hexagonal Al3RhCa3Si2 (P-62m, #189) / r²SCAN / heat of formation -0.6 eV per atom
monoclinic ScCuCaSe3 (P2_1/m, #11) / GW (G₀W₀@r2SCAN) / VBM quasiparticle weight Z 0.73 / QP renormalization factor Z_CBM 0.75